Simulation summary

When a Fe interstitial defect (Fe(i)) in TaB2 (No. 191) is calculated with PBEsol on r²SCAN geometries (remark: not checked against measurements; it pushes an atom of B off its site), the E_sol(Fe) vs. bulk Fe is 4.43 eV.
When an isolated Rh atom dissolved in a-SiOₓ of composition x = 1.5 (defect charge 0, energetically preferred site of each cell, arithmetic mean over cells) is calculated with PBEsol on r²SCAN geometries (remark: not checked against measurements; the glass is a bond-switching model; the glass settled further in some cells), the E_sol vs. bulk Rh is 1.42 eV and the E_sol vs. isolated Rh atom is -5.26 eV.